Calculated properties

Compound & Symmetry & Case & Theory & Remark & Result \\
\hline
the reaction CoH(PF3)4* → Co(PF3)4* + H* on Si-terminated CoSi2(111) precovered with 2.7 N(CH3)2 per nm² & - & 1.49 nm² cell & harmonic transition-state theory on r²SCAN+rVV10//rev-vdW-DF2 & the same calculation in rev-vdW-DF2 missed its lab check on clean surfaces' barriers; may be too fast, as any rise to the separated fragments isn't counted & decadic logarithm of the forward rate coefficient in s⁻¹ at 200 °C 11.6; decadic logarithm of the forward rate coefficient in s⁻¹ at 300 °C 11.9; decadic logarithm of the forward rate coefficient in s⁻¹ at 400 °C 12.1; common logarithm of the reaction probability per surface collision from the gas phase at 300 °C, layer blocking not included 0.0 \\
clean α-Al$_{2}$O$_{3}$(1$\bar{1}$02) surface & - & surface Al atom (bonded to 5 O, and to Cl of the adsorbate; 0.3 Å below the adsorbate-free surface's top heavy atom) beside intact adsorbed HfCl4, adsorbate coverage of 0.82 per nm² & HSE06 ΔSCF on r²SCAN+rVV10 geometries & its lab check passed, but had no case like this & Al 2p3/2 CLS relative to the substrate component 0.48 eV \\
aqueous [La(C5H7O2)(OH)(H2O)5]⁺ & - & dodecahedral, singlet, ligand bound by 2 carbonyl O; ligand, in any protonation state: acetylacetonate & ωB97M-V/SMD//B3LYP-D4 with 12 explicit outer waters & - & total intrinsic atomic orbital (IAO) charge on the outer waters 0.01 e \\
diffusion of the pair of substitutional Mg and a vacancy on Al sites along the Σ3 (112)[1-10] symmetric tilt grain boundary in L12 Al3Sc & - & - & PBEsol & not checked against measurements & segregation energy relative to the same defect in bulk Al$_{3}$Sc (negative = favourable) -0.54 eV \\
bare zinc-blende ZnS(110) & - & surface S atom (bonded to Zn, and to Si of the adsorbate; 1.8 Å above the adsorbate-free surface's top heavy atom) beside reacted SiCl4 (split into Cl3Si (on S and Zn) and Cl (on Zn)), coverage 0.82 per nm² & r²SCAN+rVV10 & other products may be lower & d(S–Zn) 2.27 angstrom; distance from surface S to the bonded Si atom of the adsorbate 2.03 angstrom \\
reaction Ni(tmeda)Cl2(g) + CH3CH2OH(g) → Ni(s) + tmeda(g) + CH3CHO(g) + 2 HCl(g) & - & tmeda: tetramethylethylenediamine & optB88-vdW//rev-vdW-DF2 & this method missed its lab check, putting depositions too far uphill & reaction energy (electronic) 1.67 eV; Gibbs free energy of reaction at 200 °C and 1 bar partial pressure of each gas -0.23 eV; Gibbs free energy of reaction at 300 °C and 1 bar partial pressure of each gas -0.55 eV; Gibbs free energy of reaction at 400 °C and 1 bar partial pressure of each gas -0.87 eV \\
low quartz (SiO$_{2}$) & - & Os dopant on a Si site, charge -1, spin 3/2, about C2 symmetry, nucleus: O with 1 Si at 1.60 Å and 1 Os at 1.94 Å, 1.94 Å from the atom with the most spin, mean of 2 alike & PBEsol on HSE06 geometries & - & ¹⁷O hyperfine coupling (A$_{xx}$ + A$_{yy}$ + A$_{zz}$)/3 1.63 MHz; ¹⁷O anisotropic HFCC A$_{aniso}$ (A∥ = A$_{iso}$ + 2A_aniso) 4.75 MHz; spin density integrated over the atom's Voronoi cell 0.194 electrons \\
ZrSSe (S-Zr-Se from the bottom) on ZrS$_{2}$ bilayer in AbC AbC stacking & - & stacking written from the bottom layer up, anion sites capitalized, lattice mismatch fully accommodated by strain & rev-vdW-DF2 & not checked against measurements; sensitive to the choice of valence shells & interlayer distance between facing atomic planes 2.914 angstrom \\
WSSe bilayer on the AbA BcB-to-AbA CaC sliding path, upper layer S-W-Se and lower layer Se-W-S (bottom to top) & - & with -2% biaxial strain applied, stacking notation starts at the bottom, capitals mark anions & LDA & not checked against measurements & 2D elastic tensor component C$_{11}$ of one layer 170.2 N/m; 2D elastic tensor component C$_{12}$ of one layer 30.9 N/m \\
addition MoO$_{2}$(acac)2(g) + HCHO(g) → Mo(HCOO)(acac)2(OH)(g) & - & acac: acetylacetonate & PBE0-D3(BJ)//ωB97X-D3(BJ) & not checked against measurements & H(TS) − H(separated reactants) at 298 K for triplet step 2 of 2 139.0 kJ mol⁻¹ \\
Ta(NMe2)5 adsorbed on Ge(100)-(2×1), with one H on each dimer atom & - & coverage 0.78 per nm², reacted: TaC10H31N5 (with H from the surface, on Ge) & r²SCAN+rVV10 & not checked against measurements; other products may be lower & reaction energy for chemisorption from the gas, with reaction at the surface (negative = exothermic) -1.17 eV \\
monoclinic HfO2 & P21/c & Lu on Hf's site next to Ta on Hf's site, in its lowest form at each charge & HSE06 & the supercell may bias an open shell's anisotropy; not checked against measurements & min eig(P$_{ij}$), elastic dipole tensor, q = -1, E$_{F}$ − E$_{VBM}$ = 0 (positive for expansion) 1.9 eV; middle eigenvalue of the elastic dipole tensor, charge state -1, E$_{F}$ at the valence band maximum (positive for lattice expansion) 3.2 eV; highest principal component of the elastic dipole tensor, P$_{max}$ (charge state -1, Fermi level at the valence band maximum, positive for expansion of the host) 7.4 eV \\
bulk SiGe (F-43m) in which 1.56% of the silicon sites are occupied by oxygen (impurity density 3.7×10²⁰ cm⁻³) & - & ordered alloy host, periodically repeated neutral impurities of 3m point symmetry, r2SCAN lattice of the dopant-free host, spin-orbit coupling not included & r2SCAN & not checked against measurements; another form is close in energy, and other methods may prefer it; one dopant per cell can't show mixed charge states & free carriers per dopant in the host bands 0.00 \\
amorphous InGaZnO_x (In/Ga/Zn molar ratio 5/1/3) & - & In atom (bonded to 6 O; 3.45 Å from the defect) at an O vacancy holding two H (charge +2; as one H on metal and a hydroxyl; the missing O was bonded to 2 In, 1 Ga and 1 Zn; nearest metals In at 2.2 Å, Zn at 2.2 Å, In at 2.3 Å, Ga at 2.3 Å and In at 3.4 Å) & LAK on r²SCAN geometries & such values missed their lab check, which had only other elements; a learned potential made the glass; the sign means little, as η is near 1 & ¹¹⁵In quadrupole coupling C_Q (eQV_zz/h) 172 MHz \\
amorphous In-Ga-Zn oxide (In:Ga:Zn = 1:1:4) & - & O atom (neighbours Zn at 1.95 Å (which has 4 O), In at 2.12 Å (4 O), In at 2.15 Å (4 O), Zn at 2.26 Å (4 O); 2.56 Å from the defect) at an O vacancy (charge 0; the missing O was bonded to 1 In, 1 Ga and 2 Zn; nearest metals Ga at 1.6 Å, Zn at 1.7 Å, In at 2.1 Å, Zn at 2.6 Å and Ga at 3.3 Å) & LAK with a full core hole on r²SCAN geometries & such values missed their lab check; a learned potential made the glass & defect-induced shift of the same atom's O K-edge onset -0.38 eV; O K-edge absorption centroid shift relative to the same atom without the defect -0.12 eV \\
gaseous Co(NH2)(iPr-amd) & - & name: amido(N,N'-diisopropylacetamidinato)cobalt & binary-encounter-Bethe (BEB) theory on Hartree-Fock orbitals with an ωB97M-V threshold & not checked against measurements; its ionization threshold is unsure & ionization rate constant K$_{iz}$ for Maxwellian electrons at T$_{e}$ = 2 eV 7.4e-16 m³/s; ionization rate constant K$_{iz}$ for Maxwellian electrons at T$_{e}$ = 3 eV 5.4e-15 m³/s; ionization rate constant K$_{iz}$ for Maxwellian electrons at T$_{e}$ = 5 eV 3.4e-14 m³/s; ionization rate constant K$_{iz}$ for Maxwellian electrons at T$_{e}$ = 10 eV 1.8e-13 m³/s \\
HfZrO$_{4}$ & No. 7 & H interstitial defect next to a La dopant on a Hf site, polar orthorhombic phase, Hf and Zr in alternate (001) planes, charge +1, spin 1/2, about C1 symmetry, nucleus: H with 1 O at 0.98 Å, 1 Zr at 2.41 Å, 1 Hf at 2.47 Å and 1 La at 2.92 Å, part of the defect, 5.01 Å from the atom with the most spin & r²SCAN on HSE06 geometries & a lower, rearranged state exists & ¹H Fermi contact coupling 0.02 MHz; T(¹H) (A∥ = A$_{iso}$ + 2T) 0.45 MHz; spin density integrated over the atom's Voronoi cell 0.000 electrons \\
amorphous InGaZnO_x (In/Ga/Zn molar ratio 1/1/2) & - & O atom (neighbours Ga at 1.86 Å (which has 4 O), Ga at 1.89 Å (3 O), Zn at 1.91 Å (4 O); 3.02 Å from the defect) at an O vacancy holding one H (charge 0; as H on metal; the missing O was bonded to 1 In, 1 Ga and 1 Zn; nearest metals In at 2.0 Å, Zn at 2.2 Å, Ga at 2.4 Å, Zn at 3.1 Å and Zn at 3.2 Å) & HSE06 on r²SCAN geometries & not checked against measurements; a learned potential made the glass; it may ionize in a larger cell; this form is never the stable one in HSE06 & ¹⁷O isotropic hyperfine coupling constant -56.8 MHz; ¹⁷O hyperfine coupling A$_{xx}$ (smallest-magnitude principal value) -49.2 MHz; intermediate-magnitude principal value of the ¹⁷O hyperfine tensor -49.6 MHz; ¹⁷O hyperfine coupling A$_{zz}$ (largest-magnitude principal value) -71.7 MHz \\
a-Ga-Zn-O (cation ratio Ga:Zn = 1:2) & - & Zn atom (neighbours O at 1.91, 1.97, 2.00 and 2.13 Å; nearest metal Zn at 2.86 Å; 3.69 Å from the defect) at an O vacancy (charge +2; the missing O was bonded to 1 Ga and 3 Zn; nearest metals Zn at 2.3 Å, Zn at 2.8 Å, Zn at 3.3 Å, Zn at 3.3 Å and Zn at 3.6 Å) & HSE06 on r²SCAN geometries & such values missed their lab check; a learned potential made the glass; includes a lasting rearrangement of the glass & ⁶⁷Zn C_Q 25.0 MHz; EFG asymmetry parameter η 0.26 \\
GaF$_{3}$ + SiH$_{2}$I$_{2}$ → GaF$_{2}$I + SiH$_{2}$FI (gas-phase ligand exchange) & - & - & CCSD(T)//ωB97X-D3(BJ) & not checked against measurements & Δ$_{r}$H(298 K) -104.7 kJ mol⁻¹ \\
vitreous As$_{2}$Se$_{3}$ & - & reaction As-Se + H2 → As-H + H-Se of one molecule with one As-Se bond, at one 2.46 Å bond picked as typical, with the attacked As bonded to 3 Se, and the leaving Se to 1 Se and 1 As at an angle of 108° to the bond & transition-state theory on r²SCAN+rVV10 & not checked against measurements; a learned potential made the glass; other bonds change too; no tunnelling or back reaction & lg A at 900 °C (prefactor A in s⁻¹, incl. ZPVE contribution) 12.5 \\
hexagonal GaN & - & Be interstitial defect next to a Fe dopant on a Ga site, charge +1, spin 2, about Cs symmetry, nucleus: Ga with 4 N at 1.94 to 1.95 Å, 2.9 Å from the atom with the most spin & PBEsol on HSE06 geometries & the isotropic part lacks core polarization & A$_{iso}$(⁶⁹Ga) 8.97 MHz; anisotropic part (A∥ − a$_{iso}$)/2 of the ⁶⁹Ga hyperfine interaction 1.03 MHz \\
Ta$_{2}$NiSe$_{7}$ & No. 12 & r²SCAN geometry, b < a < c setting & r²SCAN + Boltzmann transport with a constant mean free path & this method missed its lab check; without dispersion, so weakly bound layers or chains may lie too far apart; so anisotropic that a polycrystal's value can lie far from the mean & ordinary Hall effect (OHE) coefficient averaged over orientations at 295 K (weak field, negative for electrons) 40.6 ×10⁻¹⁰ m³/C \\
RuAl & Pm-3m & randomly placed P atoms on Al sites, 11.8 per 100 lattice sites, or 24% of the Al sites & PBEsol & - & mass per unit volume 8.30 g/cc; volume change relative to the perfect crystal with the same number of lattice sites (uncertainty at least 0.5 percentage points) -2.2 % \\